At the ωB97M-V/C-PCM//B3LYP-D4 level, the aqueous oxidation of the Si-As bond of SiH2(OH)-AsH2 (a cluster model of arsenic-doped silicon) by H2O2 with HCl (3 further explicit waters, etchant at 1 mol/L, its parts already together, multistep oxidation) (remark: this method missed its lab check) shows a Gibbs free energy of the reactant complex relative to the separated reactants at 25 °C of 26.8 kJ/mol, a ΔG(INT1, adduct) at 25 °C relative to separated reactants of 34.9 kJ/mol, a ΔG of TS2 vs. separated reactants (H transfer, 25 °C) of 41.3 kJ/mol, a Gibbs free energy change from the separated reactants to the second intermediate, an adduct, at 25 °C of 43.4 kJ/mol, a ΔG of TS3 relative to separated reactants (As–O formation, Si–As and O–O scission, H transfer, 25 °C) of 83.3 kJ/mol and a ΔG of the product complex vs. separated reactants (25 °C) of -375.7 kJ/mol. According to GGA-PBEsol, V_Y-mediated Mg_Y diffusion in cubic O3Y2 (Ia-3) (path: the lowest for long-range travel, charge -4) (remark: the pair may not be bound; a rival form or path lies close; not checked against measurements) has a minimum eigenvalue of ΔP_ij = P_ij(saddle) − ⟨P_ij(ground state)⟩, averaged over orientations, P being the elastic dipole tensor (positive for expansion) of -9.7 eV, an intermediate principal value of the saddle-point elastic dipole tensor relative to the orientation-averaged ground state (positive = expansive) of -6.3 eV and a maximum eigenvalue of the elastic dipole difference P_saddle − ⟨P_gs⟩, with ⟨ ⟩ the average over orientations (positive = expansive) of 4.5 eV. According to r²SCAN+rVV10, the reaction O-Ti(NMe2)3* + H2O → O-Ti(NMe2)2(OH)* + HNMe2 (co-reactant's ligand exchange; following O-H* + Ti(NMe2)4 → O-Ti(NMe2)3* + HNMe2; the grafted Ti is bonded to two O and one OH of the surface) on monoclinic ZrO2(001) hydroxylated to 7.5 bridging OH/nm² (1.07 nm² cell) has a length of the new titanium–oxygen bond in the reaction product of 1.84 angstrom. At the r²SCAN level, a Ga atom (bonded to 4 O; to 5 O without the defect; 2.28 Å from the defect) at an O vacancy holding two H (charge +2; as one H on metal and a hydroxyl; the missing O was bonded to 3 Ga; nearest metals Ga at 1.8 Å, Ga at 1.9 Å, Ga at 2.3 Å, Ga at 3.0 Å and Ga at 3.7 Å) in amorphous Ga2O3 (remark: not checked against measurements; a learned potential made the glass; without the cell's charged background, about 0.2 eV higher per unit of positive charge; with the core hole its sign may differ) shows an initial-state Ga 1s binding energy relative to the average for gallium in the defect-free film of 0.55 eV and an initial-state chemical shift of the Ga 1s XPS binding energy from the same atom's defect-free value of 0.69 eV. According to r²SCAN+rVV10, monolayer GaSe on a polar monolayer of α-In2Se3-type Al2Se3 (1×1 on 1×1 cells, the polar layer strained to fit) (remark: not checked against measurements) has a biaxial strain of the α-In2Se3-type Al2Se3 layer of 0.08 %, a magnitude of the vacuum-level difference across a freestanding α-In2Se3-type Al2Se3 layer on this lattice of 1.946 V and a biaxial strain in the GaSe layer of 0.00 %. At the TASK level, an O vacancy with added S near the interface of amorphous La2O3 on amorphous SiO2 (1.8 Å into the amorphous La2O3 from interface 1) (remark: one site in one model; the passivant doesn't stay bonded at the defect; the defect moves or rebonds away from this site; includes a wider rearrangement of the stack; an unsure charge correction; its depth differs with its charge; the same calculation in HSE06 missed its lab check) shows a thermodynamic charge-state transition energy (+6/+2) measured from the valence band top of amorphous La2O3 of 1.63 eV. According to DLPNO-CCSD(T)/CBS//B3LYP-D4 plus ωB97M-V/SMD solvation, the aqueous Si-Si cleavage reaction between HF and the SiH2(SiH3)-SiH3 cluster model of silicon (4 further explicit waters, etchant at 1 mol/L, an alternative to the lowest path found, associative path) (remark: this method missed its lab check) has a Gibbs free energy barrier at 25 °C (largest rise from the reactants or any preceding minimum) of 123.2 kJ/mol. According to r²SCAN, an In atom (bonded to 6 O; 3.64 Å from the defect) at interstitial H (charge -1; as a hydroxyl; nearest metals In at 2.5 Å, In at 2.7 Å, In at 2.8 Å, Ga at 2.8 Å and Ga at 2.9 Å) in amorphous In-Ga-Zn-O (In:Ga:Zn = 10:1:1) (remark: such values missed their lab check, which had only other elements; a learned potential made the glass; it may ionize in a larger cell; metals trap two of the electrons, and in HSE06 such forms are almost never as stable as charge +1) has a ¹¹⁵In quadrupolar coupling constant C_Q of -99 MHz and an EFG asymmetry parameter η of 0.15. At the collision-limit rate theory on PW6B95-D3(BJ)//ωB97X-D3(BJ) level, the protolytic elimination of HF from AlHF2 + H2 to form AlH2F in the gas phase (remark: the same calculation in ωB97M-V missed its lab check on rates; no saddle was found, and the real rate may be far lower) shows an upper bound on log10(k_∞/cm³ molecule⁻¹ s⁻¹) at 100 °C of -32.6, an upper bound on log10(k_∞/cm³ molecule⁻¹ s⁻¹) at 200 °C of -27.4, an upper bound on log10(k_∞/cm³ molecule⁻¹ s⁻¹) at 300 °C of -24.1 and an upper bound on log10(k_∞/cm³ molecule⁻¹ s⁻¹) at 400 °C of -21.7. At the r²SCAN level, interstitial Si near the interface of Si4O5N2 on Si(001) (1.6 Å into the Si from interface 1, bonded to 1 N + 1 O + 1 Si at charge +2, bonded to 2 Si at charge -1, Fermi level at the VBM of Si, against Si) (remark: one site in one model; the defect moves or rebonds away from this site; not checked against measurements) shows a formation energy for a defect charge of +1 of 2.99 eV and a formation energy for a defect charge of 0 of 2.01 eV. According to r²SCAN, a Ga atom (bonded to 4 O; 3.43 Å from the defect) at interstitial H (charge +1; as a hydroxyl; nearest metals Ga at 2.4 Å, Ga at 2.4 Å, Ga at 2.4 Å, In at 2.8 Å and In at 2.9 Å) in In-Ga-O in the amorphous phase (In:Ga at. ratio 2:1) (remark: not checked against measurements; a learned potential made the glass; without the cell's charged background, about 0.2 eV higher per unit of positive charge; with the core hole its sign may differ) has an initial-state Ga 1s binding energy relative to the average for gallium in the defect-free film of -0.34 eV and an initial-state chemical shift of the Ga 1s XPS binding energy from the same atom's defect-free value of 0.02 eV. At the r²SCAN+rVV10 level, (allyl)(cyclopentadienyl)palladium adsorbed on bare Cu(111) (coverage 1.14 per nm², intact) (remark: partly dissociated, with a bond stretched by over 18%) shows a deformation energy of the substrate of 0.36 eV, an adsorbate deformation energy of 4.93 eV, a ΔE_int of the deformed adsorbate and slab of -7.16 eV and a nonlocal dispersion contribution to the adsorption energy of -0.94 eV.